{"formula": "a bilayer of MoSiGeN4 (N-Si-N-Mo-N-Ge-N from the bottom) on MoSiGeN4 (N-Ge-N-Mo-N-Si-N from the bottom) in AbBcBbA AcCbCcA stacking", "case": "sites lettered from the bottom, anions in capitals", "xc": "HSE06-D3(BJ) on r2SCAN+rVV10 geometries", "remark": "not checked against measurements; sensitive to the layer spacing, which this method didn't relax", "total energy minus that of the AbBcBbA BaAcAaB stacking [meV per unit cell]": 127.03}
{"formula": "α-Al2O3", "sg": "R-3c", "case": "La-on-Al substitution next to a Si-on-Al substitution (LaAl–SiAl), charge 0, spin 1/2, about C1 symmetry, nucleus: Al with 6 O at 1.71 to 2.05 Å, 3.91 Å from the atom with the most spin", "xc": "HSE06 hybrid DFT", "remark": "this charge is never the stable one; the isotropic part lacks core polarization", "smallest-magnitude principal component of A(²⁷Al) [MHz]": 46.4, "²⁷Al principal hyperfine constant Aii (middle in magnitude) [MHz]": 46.6, "aluminum-27 A-tensor principal value with the largest magnitude [MHz]": 54.5}